First-principles data

[HSE06@PBE] InGaAl4P4As2 [C2], neutral Al-on-Ga antisite, 48-atom cell: calculated maximum gap around the Fermi energy = 2.137 eV, calculated energy gap between occupied and unoccupied states = 2.137 eV
[r²SCAN] AgAlTe2 [#122], indium dopant on an aluminum site, substitution level 1/10: calculated maximum gap around the Fermi energy = 1.523 eV, calculated energy gap between occupied and unoccupied states = 1.523 eV [measured: undoped AgAlTe2 (chalcopyrite, I-42d): band gap 2.27 eV (300 K)]
[HSE06] InN4Sc2Y [#119], neutral vacant indium site, 32-atom simulation cell: calculated maximum gap around the Fermi energy = 0.604 eV, calculated energy gap between occupied and unoccupied states = 0.000 eV
[HSE06@PBE] GaS, neutral vacant sulfur site in a sheet, 36-atom simulation cell: calculated maximum gap around the Fermi energy = 1.484 eV, calculated energy gap between occupied and unoccupied states = 1.484 eV